Simulation summary

## O vacancy with added 2 H near the interface of SiO2 on the polar faces of 4H-SiC, 3.1 Å into the amorphous SiO$_{2}$ from interface 1, the Si face (0001) of 4H-SiC against SiO$_{2}$
r2SCAN results
remark: one site in one model; not checked against measurements
binding energy (positive if bound) relative to 2 separate atoms of interstitial H 4.1 Å into the amorphous SiO2 (Fermi level at the VBM of 4H-SiC): 1.55 eV